Simulation summary

With DFT-r2SCAN, we obtain for an O atom (bonded to 1 Ga and 2 Zn; 2.98 Å from the defect) at an O vacancy holding one H (charge -1; as H on metal; the missing O was bonded to 2 In and 2 Zn; nearest metals In at 1.5 Å, In at 2.1 Å, Zn at 2.5 Å, Zn at 2.6 Å and Ga at 3.9 Å) in amorphous InGaZnO₄ with a low mass density of 5.24 g cm⁻³ (remark: such values missed their lab check; a learned potential made the glass; metals trap two of the electrons, and in HSE06 such forms are almost never as stable as charge +1) a ¹⁷O C_Q of 3.08 MHz and an EFG asymmetry parameter η of 0.81.